Within ωB97M-V//r2SCAN+rVV10, HI precursor or reactant on a fluorinated monoclinic HfO2(-111) surface with 18.3 fluorine atoms per nm² (undissociated, 0.76 molecules/nm²) (remark: not checked against measurements; the surface is metastable, as it has a lower form; a bond of the surface opens) is found to have a binding energy to the surface (negative if bound) of -0.39 eV.
Within rev-vdW-DF2, IrO3 adsorbed on Ir(111) (remark: this method missed its lab check) is found to have a ΔE_ads (negative for stable adsorption) of -3.17 eV and a reaction energy of formation from solid iridium, gaseous H2O and gaseous H2 of 3.44 eV.
Within RPBE-D3//r2SCAN+rVV10, MeOH adsorbed on amorphous Al2O3 with 7.2 OH per nm² (undissociated, 0.90 molecules/nm²) (remark: not checked against measurements; one small patch, and a learned potential made the glass; the surface is metastable, as it has a lower form) is found to have a binding energy to the surface (negative if bound) of -0.90 eV.
NH2 adsorbed on β-Si3N4(0001) with 6.0 NH2 and 6.0 NH per nm² (undissociated, 0.67 molecules/nm²) was studied in r2SCAN+rVV10 (remark: not checked against measurements), where its binding energy to the surface (negative if bound) equals -0.32 eV.